PBE run on Cr2 K3 Se6 Tl3 in P6̄2m finished: V/N = 33.2 A^3/atom
PBE run on potassium vanadium trifluoride in P6₃/mmc finished: calculated Eg (direct) = 1.47 eV
r2SCAN run on Ca5 Mn3 O24 Tc8 in R3 finished: total magnetic moment per atom = 0.38 μB per atom
r2SCAN+rVV10 run on Be2 Br1 H4 N1 in C2 finished: calculated ΔE (lowest direct gap − fundamental gap, free-standing 1L) = 0.36 eV, monolayer ionization potential = 5.97 eV, vacuum level difference across the freestanding monolayer = 2.81 eV, calculated band gap increase from bulk to freestanding monolayer = -1.25 eV, isolated-layer net areal moment density m/A = 0 μB per nm²